First-principles data

fluorine substituting for oxygen in amorphous indium gallium zinc oxide (In:Ga:Zn = 1:1:2), at an O site originally bonded to Zn at 1.98 Å, In at 2.11 Å, Zn at 2.13 Å, In at 2.21 Å by HSE06 (relaxed in HSE06) (remark: a learned potential made the glass; not checked against measurements; one site in one model) → transition level below conduction band (+1/-1) -1.01 eV
bare wurtzite ZnO(10-10), ordered monolayer of the thiol C10H5F17S (R-SH → RS* + H*, R = 1H,1H,2H,2H-perfluorodecyl, H* on a surface anion), 2.39 molecules per nm², 2 per cell by rev-vdW-DF2 → number of gauche bonds in the tails 0 per cell, mean number of bonds to the surface 2 per molecule, mean bond length from the molecule's S to the surface's Zn 2.41 Å
Fe + Ta system (two neutral atoms in free space), lowest electronic state found, spin-unrestricted by scalar-relativistic r²SCAN → net number of unpaired spins (1.3 Å apart) 1, net number of unpaired spins (1.4 Å apart) 1, net number of unpaired spins (1.5 Å apart) 1, net number of unpaired spins (1.6 Å apart) 1
thermal ALD of RhAl on Al/Rh-terminated RhAl(110) from Rh(C2H4)2Cp, then Al(N(CH3)2)3, then H2, doses: 10 Pa for 2 s then 100 Pa for 10 s then 100 Pa for 10 s, with 5 s purges by a mean-field microkinetic model on RPBE//rev-vdW-DF2 (worse than guessing on published processes) (remark: this model missed its lab check; the model has no sink for the precursor's carbon, so any that stays limits growth; no growth of RhAl; that may be false, as this functional puts deposition too far uphill) → net Al growth per cycle (100 °C) 0.00 atoms/nm², net Rh growth per cycle (100 °C) 0.00 atoms/nm²
CH3CHCH* → CH2CHCH* + H* on Cu(111) by RPBE//rev-vdW-DF2 (remark: not checked against measurements) → reaction energy (each species adsorbed separately) 0.77 eV
monoclinic ZrHfO4 in Pc, substitutional Ti on the Hf site (TiHf), polar orthorhombic phase, Hf and Zr in alternate (001) planes, charge -2, spin 1, about C1 symmetry, nucleus: O with 2 Zr at 2.09 to 2.21 Å, 1 Hf at 2.13 Å and 1 Ti at 2.26 Å, 2.26 Å from the atom with the most spin by PBEsol on HSE06 geometries → isotropic ¹⁷O hyperfine coupling a 1.03 MHz, axial ¹⁷O hyperfine coupling b (A∥ = a + 2b) -1.20 MHz, quadrupole coupling eQVzz/h of ¹⁷O -1.29 MHz, net spin on the atom (in its Voronoi cell) 0.038 electrons
amorphous InGaZnO4 (quenching rate = 270 K/ps) with one O atom replaced by N, at an O site originally bonded to Zn at 1.89 Å, Zn at 1.95 Å, Zn at 2.10 Å, In at 2.17 Å by r²SCAN (remark: a learned potential made the glass; not checked against measurements, and a related check on crystals missed; the RPA puts such levels lower in energy; one site in one model) → transition level below conduction band (+1/-1) 0.80 eV
gaseous Zr(NMe2)3(OSiH3) by PBE0-D3(BJ) → Zr-N distance (centre to ligand) 2.035 Å, Zr-O distance (centre to ligand) 1.986 Å, intrinsic atomic orbital charge on the central Zr 1.45 e, Bader charge on the central Zr 2.45 e
N dangling bond (backed by two Si) with S in place of the N near the interface of Si3N4 on Si(001), 0.6 Å into the amorphous Si3N4 from interface 2 by r²SCAN (remark: one site in one model; not checked against measurements) → passivation reaction energy (negative if exothermic) exchanging atoms with orthorhombic S8 and N2 molecules (Fermi level at mid-gap of Si) 1.20 eV
CF2⁺ formation from gaseous CF3⁺ by neutral loss of F by ωB97M-V//ωB97X-D3(BJ) (remark: not checked against measurements) → dissociation energy at 0 K 6.02 eV
O_i in a supercell of amorphous Al2O3 between TiN(001) electrode slabs, 2.5 Å inside the electrode from interface 1, 8.6×10¹³ per cm² by LAK (remark: one site in one model; the defect moves or rebonds away from this site) → Bader charge of the O atom -1.36 e
interstitial H2O (molecular or as 2 OH) in a-In-Ga-Zn-O with In:Ga:Zn = 1:1:4, at a site beside a void where it rests at charge 0 as two hydroxyls, with O bonded to Ga at 1.88 Å, Zn at 2.04 Å, Zn at 2.30 Å, and O bonded to Zn at 1.93 Å, Zn at 1.99 Å by HSE06 (remark: a learned potential made the glass; not checked against measurements, and a related check on crystals missed; one site in one model) → energy as two hydroxyls less that as the whole molecule -0.19 eV
Ru in P63/mmc, under a constant hydrostatic pressure of 4 GPa, in tension along [0001], other stresses relaxed, stress and strain counted from the hydrostatic state by r²SCAN (remark: not checked against measurements; in r2SCAN an instability sets in before the peak) → ideal tensile strength (first peak of the true stress) 56.1 GPa, engineering tensile strain at the peak stress 17.5 %
Zn_Hf near the a-HfO2/a-In3GaZn2O8 interface, 5.8 Å into the amorphous HfO2 from interface 2, at a site bonded to 6 O by HSE06 (remark: one site in one model; a metastable level; this method missed its lab check; includes rebonding) → mass-weighted displacement ΔQ between the charge states (0/-1) 10.1 amu^½ Å
perovskite polymorph of SrHfO3, stress-free, space group Pnma, pseudocubic axes a ≤ b ≤ c by PBEsol (remark: not checked against measurements) → mean bond angle at the anions that join octahedra 156.4 degrees, largest deviation of a cell angle from 90° 0.4 degrees
Cl-terminated Si(100)-(2×1) (one Cl per dimer atom), O atom (in C3H6O2; bonded to H and C) of reacted EtCOOH (inserted into a surface Si-Si bond), coverage 0.85 per nm² by PBEsol ΔSCF on r²SCAN+rVV10 geometries (remark: not checked against measurements; other products may be lower) → core-level O 1s binding-energy shift (relative to O bonded to H and C in gaseous EtCOOH) -1.76 eV
a-In-Ga-O (cation ratio In:Ga = 2:1), O atom (bonded to 3 In and 1 Ga; 3.00 Å from the defect) at interstitial H (charge -1; as a hydroxyl; nearest metals Ga at 2.3 Å, In at 2.6 Å, Ga at 2.7 Å, In at 3.0 Å and Ga at 3.5 Å) by r²SCAN (remark: not checked against measurements; a learned potential made the glass; it may ionize in a larger cell; metals trap two of the electrons, and in HSE06 such forms are almost never as stable as charge +1; includes a lasting rearrangement of the glass; without the cell's charged background, about 0.2 eV higher per unit of positive charge; with the core hole its sign may differ) → initial-state O 1s binding-energy shift (relative to its element's mean in the defect-free film) 0.88 eV, initial-state O 1s binding-energy shift (relative to the same atom without the defect) 0.25 eV
amorphous SiO2 with 4.1 OH per nm², reaction O-H* + O-MoOCl3* → (O)2MoOCl2* + HCl (later ligand exchange; following O-H* + MoOCl4 → O-MoOCl3* + HCl; the grafted Mo is bonded to one O and one OH of the surface), 1.45 nm² cell by transition-state theory on HSE06-D3(BJ)//r²SCAN+rVV10 (remark: r2SCAN+rVV10 missed its lab check on barriers; one patch of a glass that a learned potential made) → log10 of the rate constant of crossing the barrier in s⁻¹ (100 °C) -1.1, log10 of the rate constant of crossing the barrier in s⁻¹ (200 °C) 1.8, log10 of the rate constant of crossing the barrier in s⁻¹ (300 °C) 3.6, log10 of the rate constant of crossing the barrier in s⁻¹ (400 °C) 4.9
a 5-layer stack of WS2 in AbA BcB CaC AcA CaC stacking, sites lettered from the bottom, anions in capitals by r²SCAN+rVV10 (remark: not checked against measurements) → conduction band minimum relative to the vacuum above (at 0.53 of the way from Γ to K) -4.103 eV, share of the conduction band minimum on layer 1 from the bottom 16 %, share of the conduction band minimum on layer 2 from the bottom 28 %, share of the conduction band minimum on layer 3 from the bottom 27 %, share of the conduction band minimum on layer 4 from the bottom 21 %, share of the conduction band minimum on layer 5 from the bottom 7 %
monoclinic HfO2, interstitial Ag (Ag_{i}), net spin 1 μB at charge 0 and 0 μB at charge -1 by r²SCAN (remark: one charge is never the lowest (negative U)) → mass-weighted displacement ΔQ between the charge states (0/-1) 5.48 amu^½ Å, largest displacement of an atom between the charge states (0/-1) 0.59 Å
a parallel bilayer of PtS2 sliding from AbC AbC to AbC BcA stacking, sites lettered from the bottom, anions in capitals by LDA (remark: not checked against measurements; the LDA lacks long-range dispersion) → interlayer binding energy (in AbC AbC stacking) 20.23 meV/Å²
adsorbed SiI2OC(CH3)(CHC(CH3)(O)) on NiSi2(111) with Si termination by rev-vdW-DF2 (remark: this method missed its lab check) → formation energy (against CH4(g), H2O(g), SiH4(g), HI(g) and H2(g)) 1.21 eV
amorphous phase of In-Ga-Zn-O with 1:3:6 cation stoichiometry, Zn atom (bonded to 5 O; 3.30 Å from the defect) at an O vacancy holding two H (charge +2; as one H on metal and a hydroxyl; the missing O was bonded to 1 In, 1 Ga and 1 Zn; nearest metals Ga at 2.1 Å, Zn at 2.5 Å, In at 2.7 Å, Zn at 3.3 Å and Ga at 3.5 Å) by HSE06 on r²SCAN geometries (remark: such values missed their lab check; a learned potential made the glass) → quadrupole coupling C_Q of ⁶⁷Zn 22.7 MHz
2H-MoSe2, substitutional Hf on the Mo site (HfMo) by HSE06 → zero phonon line (hole capture at charge -2) 0.73 eV, relaxation energy (hole capture at charge -2) 0.05 eV, emission peak if radiative (hole capture at charge -2) 0.68 eV, emission width at 300 K (hole capture at charge -2) 0.12 eV